geminal-silanol-terminated α-quartz SiO2(0001) (9.7 OH nm⁻²), etch step (*O)SiF3 + ClF3(g) → *OClF2 + SiF4(g) (ClF3 breaking the last Si-O back bond; once the site has reacted with 1 HF), in-plane cell area of 1.44 nm²
functional: r2SCAN+rVV10
d(O–Cl) of the new bond in the product: 1.78 Å